Calculated properties

LAK with a full core hole on r²SCAN geometries run on non-crystalline In–Ga–Zn oxide with [In]:[Ga]:[Zn] = 1:3:6, O atom (neighbours Ga at 1.89 Å (which has 5 O), Zn at 1.99 Å (4 O), In at 2.13 Å (6 O), In at 2.48 Å (6 O)), quenched, defect-free, sample ID 4, 1 eV broadening applied, energy calibrant: measured ZnO peak (remark: not checked against measurements; a learned potential made the glass) finished: O K-edge absorption cross section at the 1st of 3 peaks = 0.88 Mb, X-ray absorption cross-section σ at the 2nd of 3 O K-edge peaks = 0.85 Mb, peak absorption cross section σ_peak at the oxygen K edge (3rd peak out of 3) = 0.77 Mb
DFT-r2SCAN run on wz-Ga0.75Sc0.25N with a cation-site Al concentration of 25%, unstressed, one Ga24Sc12Al12N48 SQS, uniform polarity inversion across the flat-layer hexagonal state (remark: not checked against measurements) finished: transition-state energy for polarization switching, relative to the initial polar state = 234.1 meV per formula unit, energy offset of the reversed-polarization state from the starting state, without dopant migration = 1.9 meV per formula unit
transition-state theory on HSE06-D3(BJ)//r²SCAN+rVV10 run on amorphous SiO2 with 4.1 OH per nm², tricarbonyl(trimethylenemethane)ruthenium adsorbed on a full inhibitor layer of pivalic acid (bound by tBuCOOH + OH* → C5H9O2* + H2O; 2.8 per nm²), less one molecule per cell,, 1.45 nm² cell (remark: not checked against measurements; one patch of a glass that a learned potential made; the slab has a lower form; with estimated vibrations) finished: Arrhenius activation energy of molecular desorption at 250 °C = 0.64 eV, common logarithm of k_des in s⁻¹ for the molecularly adsorbed species leaving intact at 150 °C = 9.9, common logarithm of k_des in s⁻¹ for the molecularly adsorbed species leaving intact at 250 °C = 11.4, common logarithm of k_des in s⁻¹ for the molecularly adsorbed species leaving intact at 350 °C = 12.4
r²SCAN with semicore states run on non-crystalline In–Ga–Zn oxide with [In]:[Ga]:[Zn] = 1:4:1, Ga atom (bonded to 4 O at 1.80 to 1.93 Å), quenched, defect-free, sample ID 2 (remark: such values missed their lab check; a learned potential made the glass) finished: gallium-71 quadrupolar coupling C_Q = 16.3 MHz
HISS run on F on O's site in amorphous InGaZnO4 (cooled at 3 K/ps), at an O site originally bonded to Zn at 1.96 Å, Ga at 2.02 Å, In at 2.19 Å, In at 2.26 Å, Fermi level at the conduction band minimum, against ½F2 and ½O2 (remark: a learned potential made the glass; not checked against measurements; one site in one model) finished: formation energy in charge state +1 = -0.28 eV, formation energy in charge state -1 = 0.44 eV
DD-RSH-CAM run on monoclinic Al7GaN8 in #8, Cr_i center, ordered alloy finished: shortest Cr–N separation, defect charge +3 = 2.01 angstrom, shortest Cr–N separation, defect charge +2 = 2.03 angstrom, shortest Cr–N separation, defect charge +1 = 2.12 angstrom, shortest Cr–N separation, defect charge 0 = 1.96 angstrom
r²SCAN+rVV10 run on bromine-terminated silicon (111) with one Si-Br bond per top-layer atom, etch step (*Si)3SiBr + HF(g) → (*Si)3SiF + HBr(g) (HF replacing Br), A_cell = 1.15 nm² finished: Si-F distance at the transition state (a bond that the reaction forms) = 1.90 Å, Br-H distance at the transition state (a bond that the reaction forms) = 1.64 Å, scissile F–H bond length in the transition structure = 1.17 angstrom, scissile Si–Br bond length in the transition structure = 2.69 angstrom, lower bound on the imaginary frequency of the transition state = 433 cm^-1
RPBE run on interstitial O at the asymmetric 64° grain boundary (8 -9 1 12)/(3 2 -5 -18) in hcp Ru, site ranked 3 of 159 from the most stable by a learned potential, 0.8 solute atoms per nm² (remark: not checked against measurements) finished: E_seg relative to the most stable site in bulk Ru (negative if bound) = -2.31 eV
rev-vdW-DF2 run on C2H2 adsorbed on Si-terminated CoSi2(111) (remark: this method missed its lab check) finished: adsorption energy E_ads (negative = bound) = -2.49 eV, energy of formation from CH4(g) and H2(g) = 2.02 eV
ωB97M-V//ωB97X-D3(BJ) run on gaseous Mo(PH3), name: (phosphine)molybdenum (remark: a species has a lower, rearranged form) finished: ground state multiplicity M = 7
r²SCAN+rVV10 run on model native oxide of Cu: Cu2O(100), bridging OH coverage 5.6 per nm², HfCl4 adsorbed on a full inhibitor layer of ethanol (bound by EtOH + OH* → C2H5O* + H2O; 5.6 per nm²), less one molecule per cell,, in-plane cell area 1.43 nm² finished: shortest distance from the molecule's Cl to the surface's H = 2.51 angstrom, shortest distance from the molecule's Hf to the surface's O = 2.16 angstrom, h(Hf) of the precursor above the uppermost heavy atom of the unperturbed layer = 0.3 angstrom, Bader charge of the adsorbate = -0.09 e
DFT-HSE06 run on monoclinic HfO2, N_O center, 3-coordinate O site, mean O–Hf bond length 2.08 Å, spin-only moments 0 μB (charge +3) and 1 μB (charge +2), charge +2 in a higher-lying local minimum (remark: one charge is never the lowest (negative U)) finished: (+3/+2) thermodynamic transition level above the valence band edge = 1.46 eV, (+3/+2) thermodynamic transition level below the conduction band edge = 4.26 eV
rev-vdW-DF2 run on A15 AlV3 (remark: not checked against measurements; has imaginary modes) finished: Gibbs energy of formation, harmonic approximation, 200 °C = -0.133 eV atom⁻¹, Gibbs energy of formation, harmonic approximation, 300 °C = -0.134 eV atom⁻¹, Gibbs energy of formation, harmonic approximation, 400 °C = -0.136 eV atom⁻¹
HSE06+rVV10 on r²SCAN+rVV10 geometries run on isolated Co atom on free-standing monolayer h-BN with a four-atom hole (one N and its 3 neighbours) passivated by one H on each of its 6 rim atoms (remark: the same calculation in r2SCAN+rVV10 missed its lab check) finished: E_sheet + E_free atom − E_sheet+atom at the most stable site = 0.32 eV, saddle-point energy for passing through, measured from the free-atom limit = 0.42 eV, energy at the most stable site relative to an adatom on the pristine sheet = -0.05 eV, ΔETS for passing through the sheet (ref. adatom on pristine sheet) = 0.68 eV
HSE06 ΔSCF on r²SCAN geometries run on amorphous ternary oxide containing indium and gallium in a mole ratio of 1 to 1, In atom (with a share of the trapped electrons; neighbours O at 2.09, 2.19, 2.29 and 2.38 Å; nearest metal In at 2.87 Å; 1.55 Å from the defect) at an O vacancy (charge 0; the missing O was bonded to 2 In and 1 Ga; nearest metals In at 1.6 Å, In at 1.8 Å, Ga at 2.2 Å, Ga at 3.6 Å and Ga at 3.7 Å) (remark: not checked against measurements; a learned potential made the glass) finished: In 3d chemical shift in binding energy, referenced to the average of all In sites in the defect-free film = -0.61 eV
r²SCAN+rVV10 run on Ir(111)-(2×2)-O (θ = 1/4, fcc sites), surface Ir atom (bonded to 9 Ir, and to S of the adsorbate; 1.1 Å below the adsorbate-free surface's top heavy atom) beside intact adsorbed BuSH, coverage 0.98 × 10¹⁴ cm⁻² finished: d_min(Ir–Ir) = 2.72 angstrom, longest Ir–Ir bond = 2.78 angstrom, iridium–sulfur bond distance to the adsorbate = 2.33 angstrom